Task: estimate the optB88-vdW//r²SCAN+rVV10 result for the reaction MoF6 → MoF6* (between the inhibitors) at a full inhibitor layer of aniline (bound by aniline → C6H6N* + ½ H2; 4.5 per nm²), less one molecule per cell, on clean TiN(100) surface (simulation cell cross-section 1.78 nm²) (remark: not checked against measurements).
Answer: reaction energy (from the separated reactants to the adsorbed products) -3.97 eV

Q: What does ωB97M-V//ωB97X-D3(BJ) give for the gas-phase reaction Hf(CH3O)3Cp + SiF(OH)(OSiH3)2 → Hf(OSiF(OSiH3)2)(CH3O)2Cp + CH3OH (second reactant: a molecular model of a silanol beside a fluoride; surface modeled: silica) (remark: not checked against measurements)?
A: The reaction enthalpy at 298 K is -39.7 kJ/mol, the Gibbs energy of reaction at 100 °C and 1 bar is -17.2 kJ/mol, the Gibbs energy of reaction at 200 °C and 1 bar is -11.4 kJ/mol, the Gibbs energy of reaction at 300 °C and 1 bar is -5.7 kJ/mol and the Gibbs energy of reaction at 400 °C and 1 bar is 0.0 kJ/mol.

Q: What does rev-vdW-DF2//r²SCAN+rVV10 give for the reaction AlH3(NMe3) → AlH3* + NMe3 (AlH3(NMe3) = trihydrido(trimethylamine)aluminium) on amorphous Si3N4, surface groups: 4.3 NH2/nm² + 4.3 NH/nm² (simulation cell cross-section 1.16 nm²) (remark: not checked against measurements; its edge-sharing tetrahedra may be unusually reactive; one patch of a glass that a learned potential made; the slab has a lower form)?
A: The reaction energy (from the separated reactants to the adsorbed products) is -0.83 eV, the reaction energy (from the separated reactants to the separated products) is -0.31 eV and the desorption energy of the gaseous product is 0.52 eV.

Task: estimate the PBEsol result for Ag at the Σ13 (320)[001] symmetric tilt grain boundary in fcc Cu (one solute atom per 0.69 nm²) (remark: the same calculation in r2SCAN missed its lab check).
Answer: segregation energy from a substitutional site in bulk Cu (negative if bound) (most stable site) -0.65 eV

Q: What does LAK on r²SCAN geometries give for an O atom (bonded to 3 In and 1 Zn; 3.39 Å from the defect) at an O vacancy (charge 0; the missing O was bonded to 1 In, 1 Ga and 2 Zn; nearest metals Ga at 1.7 Å, Zn at 1.8 Å, Zn at 1.9 Å, In at 2.6 Å and Ga at 3.3 Å) in amorphous In-Ga-Zn oxide (In:Ga:Zn = 3:1:2) (remark: such values missed their lab check; a learned potential made the glass)?
A: The quadrupole coupling C_Q of ¹⁷O is -2.29 MHz.

Q: What does HSE06//r²SCAN+rVV10 give for the reaction O(surface) + F2(g) → 2 F(surface) + 1/2 O2(g) on initially clean a-HfO2 after O → 2 F exchange at 0.8 O sites per nm² (1.20 nm^2 surface supercell) (remark: not checked against measurements; one patch of a glass that a learned potential made)?
A: The mean reaction energy (from zero up to this coverage) is -6.05 eV.

Task: estimate the ωB97M-V/SMD//B3LYP-D4 with no outer waters result for [TaO(OH)3(H2O)2](aq) + C2H5NO2 ⇌ [Ta(C2H4NO2)(OH)4](aq) + 2 H2O (ligand, in any protonation state: acetohydroxamate) (remark: not checked against measurements, and ωB97M-V/SMD's mean absolute error on binding constants is 8.1 log units).
Answer: log10 of the equilibrium constant at 25 °C 9.5 and standard Gibbs energy of reaction at 25 °C -54.3 kJ/mol

Task: estimate the r²SCAN+rVV10 result for the reaction S(surface) + 1/2 O2(g) → O(surface) + 1/2 S2(g) on monolayer MoS2, after replacing 11.5 S per nm² by O (1.40 nm² cell) (remark: not checked against measurements).
Answer: mean reaction energy (from zero up to this coverage) -0.24 eV

Task: estimate the ωB97M-V//ωB97X-D3(BJ) result for the gas-phase release of a singly charged oxygen cation from CrO3⁺ to form CrO2 (remark: not checked against measurements; unsure, as CCSD(T) disagrees; the double hybrid and the other functionals disagree).
Answer: dissociation energy at 0 K 6.26 eV

Q: What does r2SCAN give for an O atom (bonded to 2 In and 1 Ga; 2.78 Å from the defect) at an O vacancy holding one H (charge +1; as H on metal; the missing O was bonded to 1 In, 2 Ga and 1 Zn; nearest metals Ga at 1.8 Å, In at 2.0 Å, Ga at 2.5 Å, Zn at 2.6 Å and Ga at 3.7 Å) in amorphous In-Ga-Zn-O (In:Ga:Zn = 1:2:1) (remark: such values missed their lab check; a learned potential made the glass)?
A: The quadrupole coupling C_Q of ¹⁷O is 4.81 MHz and the field-gradient asymmetry η is 0.33.

Q: What does PBE0-D3(BJ)//ωB97X-D3(BJ) give for the gas-phase reaction CH3CH2SH + SiF(OSiH3)3 → HF + Si(OSiH3)3(SCH2CH3) (second reactant: a molecular model of a fluoride; surface modeled: silica) (remark: not checked against measurements)?
A: The activation enthalpy at 298 K (from separated reactants, singlet path) is 142.8 kJ/mol.

Q: What does RPBE//r²SCAN+rVV10 give for the reaction HBpin → C6H12BO2* + H* (by C-H scission; HBpin = pinacolborane) on Ru(0001) (clean surface) (simulation cell cross-section 1.01 nm²) (remark: not checked against measurements; other bonds change too)?
A: The reaction energy (from the separated reactants to the adsorbed products, with the surface annealed) is 0.10 eV.

Task: estimate the PBE0-D3(BJ)/SMD//B3LYP-D4 result for the aqueous cleavage of the Si-C bond of Si(OH)3-CH(SiH3)2 (a cluster model of SiC or SiCO) by F⁻ (3 further explicit waters, etchant at 1 mol/L, associative path) (remark: this method missed its lab check).
Answer: Gibbs energy of the reactant complex relative to the separated reactants (25 °C) 6.6 kJ/mol, Gibbs energy of the first transition state relative to the separated reactants (Si-F forms, 25 °C) 51.1 kJ/mol, Gibbs energy of the intermediate relative to the separated reactants (adduct, 25 °C) 37.1 kJ/mol, Gibbs energy of the second transition state relative to the separated reactants (Si-C breaks and H transfer, 25 °C) 106.2 kJ/mol and Gibbs energy of the product complex relative to the separated reactants (25 °C) -46.4 kJ/mol

Task: estimate the RPBE + defect scattering theory result for off-center Cl on the V site in VSi2 (P6222, #180) (remark: not checked against measurements; only the initial slope, as a whole at.% may add far less).
Answer: residual resistivity in the dilute limit (averaged over directions) 71.4 μΩ cm per at.%

Q: What does HSE06-D3(BJ)//r²SCAN+rVV10 give for the reaction [C4H9O3P]H* + HfI4 → [C4H9O3P]HfI3* + HI at a full inhibitor layer of butylphosphonic acid (bound by BuPO3H2 + OH* → PC4H10O3* + H2O; 3.4 per nm²), less one molecule per cell, on amorphous SiO2 with 4.1 OH per nm² (1.45 nm² cell) (remark: not checked against measurements; from a constrained structure, not a true saddle; one patch of a glass that a learned potential made; the products lie above the transition state; the slab has a lower form)?
A: The transition-state energy (relative to the separated reactants) is -1.93 eV.

Task: estimate the r²SCAN on r²SCAN+rVV10 geometries result for a Cl atom (in Cl3Hf; bonded to Hf; one of 3 alike) of the adsorbed product of the step O-H* + HfCl4 → O-HfCl3* + HCl on AlN(10-10), with one OH on each top Al and one H on each top N (coverage 1.08 per nm²) (remark: the surface is metastable, as it has a lower form; the product may have lower forms).
Answer: Bader charge of Cl (ground state) -0.66 e, Bader charge of Cl (with the core hole, counting its charge) 0.08 e, adsorbate's gain of Bader electrons with the core hole (which overstates the charge transfer) 0.14 and range of the initial-state Cl 2p3/2 shifts over the like atoms (highest less lowest) 0.32 eV

Task: estimate the r²SCAN + a Boltzmann size-effect model result for D0a MoNi3 (top-surface normal (101), J in the surface plane, J ⊥ [010], single crystal, p = 0, b > a setting) (remark: not checked against measurements; its bulk resistivity comes from a calculation that missed its lab check).
Answer: square-wire resistivity at 295 K (5 nm wide) 121 μΩ cm, square-wire resistivity at 295 K (10 nm wide) 84.6 μΩ cm and square-wire resistivity at 295 K (20 nm wide) 66.8 μΩ cm

Task: estimate the ωB97M-V//r²SCAN+rVV10 result for the reaction Al(CO)* + CO(g) → Al(CO)2* at a top Al atom (originally bonded to 3 F and 3 O) on F-terminated α-Al2O3(0001) (10.2 F/nm²) (on a reconstructed surface, cell area 1.37 nm²) (remark: not checked against measurements; a state may be metastable; the starting site has a lower form; the surface has many rebuilt forms, and lower ones may exist).
Answer: reaction energy of the ligand's uptake 0.09 eV

Task: estimate the ωB97M-V/SMD//B3LYP-D4 result for the aqueous cleavage of the Si-O bond of Si(OH)2F-OSi(OH)3 (a cluster model of SiO2) by H3PO4 with H3O⁺ (3 further explicit waters, etchant at 1 mol/L, its parts already together, associative path) (remark: this method missed its lab check).
Answer: Gibbs energy of the reactant complex relative to the separated reactants (25 °C) 4.2 kJ/mol, Gibbs energy of the first transition state relative to the separated reactants (Si-O forms, 25 °C) 44.3 kJ/mol, Gibbs energy of the first intermediate relative to the separated reactants (adduct, 25 °C) 34.0 kJ/mol, Gibbs energy of the second transition state relative to the separated reactants (H transfer, 25 °C) 55.3 kJ/mol, Gibbs energy of the second intermediate relative to the separated reactants (adduct, 25 °C) 47.1 kJ/mol and Gibbs energy of the third transition state relative to the separated reactants (Si-O breaks, 25 °C) 47.2 kJ/mol

Q: What does RPBE//r²SCAN+rVV10 give for the reaction Y* + F* + Al(CH3)3(g) → Y(CH3)* + AlF(CH3)2(g) at a top Y atom (originally bonded to 8 F) on YF3 surface with (010) orientation (1.66 nm^2 surface supercell) (remark: not checked against measurements)?
A: The reaction energy of the ligand's uptake is 0.90 eV.

Task: estimate the RPBE result for the Σ19 (331)[1-10] symmetric tilt grain boundary in rock-salt ZrN (remark: not checked against measurements).
Answer: grain boundary energy 1.972 J/m²

Task: estimate the RPBE-D3//r²SCAN+rVV10 result for Si(OEt)4 adsorbed on a free sheet of graphene (coverage 0.77 per nm², intact) (remark: not checked against measurements).
Answer: adsorption energy (negative if bound) -0.72 eV

Q: What does r2SCAN give for interstitial O (O_i) diffusion in Al3Sc (Pm-3m, #221) (remark: not checked against measurements)?
A: The migration barrier for diffusion in three dimensions (without zero-point energy) is 0.60 eV and the migration barrier for diffusion in three dimensions (with zero-point energy) is 0.56 eV.

Q: What does r²SCAN-D4/SMD//B3LYP-D4 give for the cleavage of the Si–O bond of Si(OH)F2-OH by F⁻ in water (extra explicit waters: 3, etchant: 1 M, mechanism: associative) (remark: this method missed its lab check)?
A: The Gibbs energy of the third intermediate relative to the separated reactants (adduct, 25 °C) is 19.3 kJ/mol and the Gibbs energy of the fourth transition state relative to the separated reactants (Si-O breaks, 25 °C) is 22.9 kJ/mol.